formula; system; method; remark; ΔE_TS relative to the clean surface (gas-phase reference for both) [eV]
adsorbed HCOOH → adsorbed CHOH + adsorbed O on Ru(10-15) bearing 1.2 adsorbed chd per nm²; 1.69 nm² cell, chd: 1,3-cyclohexadiene; RPBE//rev-vdW-DF2; "the clean surface was searched harder than the layer; the clean surface's cell may differ in width"; 0.04